Simulation summary

Within RPBE//rev-vdW-DF2, the reaction Al(Me-amd)(C2H5)* → Al(Me-amd)* + C2H5* on Al-terminated Ni2Al3(10-11) (Me-amd: N,N'-dimethylacetamidinate) (remark: this method puts whole depositions too far uphill) is found to have a ΔE of reaction with adsorbates at infinite separation of 0.42 eV.

Within r2SCAN+rVV10, the etch step (*N)2(*NH)Si(OH) + H2O(g) + H2O(g) → (*N)2Si(OH)2···*NH2 + H2O(g) (H2O adding across the Si-N back bond (to *NH), with a second H2O as the proton's relay) on NH2/NH-terminated a-Si3N4 (4.3 NH2 nm⁻², 4.3 NH nm⁻²) (the Si of the starting SiON₃ unit, with bonds of 1.64 Å to O and 1.71, 1.79, 1.86 Å to N, 1.16 nm² cell) (remark: not checked against measurements; its edge-sharing tetrahedra may be unusually reactive; one patch of a glass that a learned potential made; one site of one small amorphous model; other bonds change too; the surface is metastable, as it has a lower form) is found to have an overall reaction energy (isolated reactants to isolated products) of -2.54 eV, an energy of reaction from infinitely separated reactants to surface-bound products prior to desorption of -3.26 eV and an E_des of the gaseous product of 0.72 eV.

Within r2SCAN+rVV10//rev-vdW-DF2, the reaction Zr(CH3CH(CH2)CH3)I3* → Zr(CH3C(CH2)CH3)I3* + H* on Al-terminated D023-ZrAl3(110) (remark: this method puts whole depositions too far uphill) is found to have a ΔE of reaction with adsorbates at infinite separation of 0.04 eV.

Within optB88-vdW//rev-vdW-DF2, Al(CH3)2Cl2* + RuCl(CO)3* -> Ru(CH3)Cl(CO)3* + Al(CH3)Cl2* on Al/Ru-terminated RuAl (110) (remark: this method puts whole depositions too far uphill; a bond is so stretched that an adsorbate may be little more than its pieces) is found to have a ΔE of reaction with adsorbates at infinite separation of -0.49 eV.

Within RPBE//r2SCAN+rVV10, the etch step (*Ge)SiCl3 + Cl(g) → *Ge• + SiCl4(g) (Cl• breaking the last Si-Ge back bond, from the Si side; once the site has reacted with 2 Cl2) on Si0.5Ge0.5(100)-2×1 capped with one Cl per dimer atom (at a site where one Si atom starts bonded to Cl at 2.07, Cl at 2.07, Cl at 2.09, Cl at 2.68, Ge at 2.55 Å, 1.22 nm² cell) (remark: not checked against measurements; includes the strain of a crowded layer; one random arrangement of the alloy; other bonds change too; without the halogen atom's spin-orbit coupling) is found to have an overall reaction energy, separated reactants to separated products of -5.86 eV and an energy change from the separated reactants to the products as adsorbed, desorption not included of -5.67 eV.

CH3CH2CHC* → CH3CHCHC* + H* on Ir(100) was studied in rev-vdW-DF2 (remark: not checked against measurements), where its ΔE of reaction with adsorbates at infinite separation equals -0.34 eV.

the transfer of one hydrogen atom from CH3CH2OH* to the surface, leaving CH3CHOH*, on Rh(111) initially covered with 1.9 EtCp groups/nm² (1.57 nm² of surface per periodic cell) was studied in rev-vdW-DF2 (remark: not checked against measurements), where its ΔE of reaction with adsorbates at infinite separation equals -0.08 eV.

Within r2SCAN+rVV10//rev-vdW-DF2, the reaction SiCl2N(CH3)2* → SiClN(CH3)2* + Cl* on Si-terminated Mo5Si3(110) (remark: not checked against measurements) is found to have a ΔE of reaction with adsorbates at infinite separation of -0.50 eV.